Calculated properties

[r2SCAN, with independent particles] MnPd12Bi3 (#229), gap: HSE06, wavelength: 248, period: 100, width: 30, height: 150: index of refraction of the film at 248 nm = 1.56, extinction coefficient k of the film at 248 nm = 2.04